DFT results

trigonal Cu2Pt3 (No. 164) was studied in PET-OMAD-S (machine-learned potential) (remark: without LO-TO splitting), where its ω_max(Γ) equals 254 cm-1.

rhombohedral Ba2CaZn3O3S3 (No. 146) (-1.5% biaxial strain in the (0001) plane) was studied in DFT (PBEsol) (remark: without LO-TO splitting), where its ω_max(Γ) equals 537 cm-1.